{"compound": "OH/H-terminated Si(100)-(2×1) (one of each per dimer, all OH on the same side of the dimer row)", "system": "band of the symmetric Si-O stretch of O bonded to two Si (mixed with the symmetric Si-C stretch of CH3 bonded to Si; one mode per cell) at the reacting site after the step O-H* + SiMe3(NMe2) → O-SiMe3* + HNMe2, lateral cell size 1.2 nm²", "method": "PBEsol", "remark": "not checked against measurements; the product may have lower forms; rough, from few k-points", "infrared intensity (per cell, summed over both in-plane directions) [km/mol]": 11}
{"compound": "α-cristobalite SiO2(101) with 4.9 single silanols per nm²", "system": "band of the Si-O stretch of OH bonded to Si (mixed with the motion of the slab's own bonds; bend of OH bonded to Si; the higher in wavenumber of 2 such; 6 modes per cell) at the reacting site after the step O-H* + MoOCl4 → O-MoOCl3* + HCl, 1.6 nm² cell", "method": "PBEsol", "remark": "not checked against measurements; the product may have lower forms", "infrared intensity (per cell, field normal to the surface) [km/mol]": 570}
{"compound": "bare (0001) surface of β-Si3N4", "system": "band of the antisymmetric deformation of CH3 bonded to two Si (mixed with the antisymmetric deformation of CH3 bonded to N; the higher in wavenumber of 2 such; one mode per cell) at the reacting site after the step SiMe3(NMe2) → SiMe3* + NMe2*, lateral cell size 1.5 nm²", "method": "rev-vdW-DF2", "remark": "not checked against measurements; the product may have lower forms", "infrared intensity (per cell, field normal to the surface) [km/mol]": 0.1}
{"compound": "clean (110) surface of molybdenum", "system": "band of the bend of OH bonded to three Mo (the lower in wavenumber of 2 such; one mode per cell) at the reacting site before the step OH* → O* + H* (earlier: OH is adsorbed alone), lateral cell size 1.1 nm²", "method": "PBEsol", "remark": "not checked against measurements", "infrared intensity (per cell, field normal to the surface) [km/mol]": 0.9}